Calculated properties

When Te<sub>2</sub>Se in C2 is calculated with PBE+D3(BJ) (remark: doubtful), the avg. NN distance r<sub>NN</sub> is 2.731 Å, the mean Te–neighbor distance (2 nearest neighbors) is 2.821 Å and the mean Se–neighbor distance (2 nearest neighbors) is 2.731 Å. We ran GGA-PBEsol on CoAg(11-20) surface in P-6m2 (9.3 Å thick film) and found that its avg. NN distance r<sub>NN</sub> is 2.448 Å, its vertical distance between the film's topmost and bottommost nuclei is 8.479 Å and its min. internuclear distance is 2.214 Å. When ordered Mg<sub>0.5</sub>Cd<sub>0.5</sub>S(11-20) surface in P3m1 (6.0 Å thick film) is calculated with DFT-LDA, the avg. NN distance r<sub>NN</sub> is 2.394 Å, the vertical distance between the film's topmost and bottommost nuclei is 4.362 Å and the min. internuclear distance is 2.353 Å. When Li<sub>3</sub>AgCl<sub>3</sub>Br(100) surface in I4mm (7.8 Å thick film) is calculated with GGA-PBE, the avg. NN distance r<sub>NN</sub> is 2.470 Å, the vertical distance between the film's topmost and bottommost nuclei is 5.298 Å and the min. internuclear distance is 2.327 Å. We ran GGA-PBEsol on ordered Sc<sub>0.5</sub>In<sub>0.5</sub>N(11-20) surface in R-3m (6.5 Å thick film) and found that its avg. NN distance r<sub>NN</sub> is 2.118 Å, its vertical distance between the film's topmost and bottommost nuclei is 4.795 Å and its min. internuclear distance is 2.052 Å. When a two-dimensional (2D) nanosheet of BiBr<sub>3</sub> in P-31m (2-layer stack) is calculated with PBE+D3(BJ), the avg. NN distance r<sub>NN</sub> is 2.890 Å, the height difference Δz between the highest and lowest atoms is 9.785 Å and the average interlayer distance d is 6.438 Å. We ran GGA-PBE on the (010) surface of C54 TiSi2 in Fddd (8.3 Å film) and found that its avg. NN distance r<sub>NN</sub> is 2.515 Å, its vertical distance between the film's topmost and bottommost nuclei is 7.167 Å and its min. internuclear distance is 2.502 Å. When MnAu<sub>4</sub>(110) surface in I4/m (13.6 Å thick film) is calculated with GGA-PBEsol, the avg. NN distance r<sub>NN</sub> is 2.765 Å, the vertical distance between the film's topmost and bottommost nuclei is 12.43 Å and the min. internuclear distance is 2.694 Å.